DFT results

hexagonal ZrNb3S6 (P6_322); DFT-r2SCAN; volume per atom: 19.2 Å³ per atom
hexagonal CrRh3 (P6_3/mmc); DFT-r2SCAN; total magnetic moment per atom: 0.00 μB per atom
Na3CePa2Te6 (C2/m); r²SCAN+rVV10; Te 5s electron count per atom (filled states): 1.7; E_F-referenced center of mass of the occupied Te 5s partial DOS: -11.64 eV; Te 5p electron count per atom (filled states): 4.6; E_F-referenced center of mass of the occupied Te 5p partial DOS: -3.26 eV
SrZnGa2Si (Imm2); DFT-r2SCAN; volume per atom: 20.0 Å³ per atom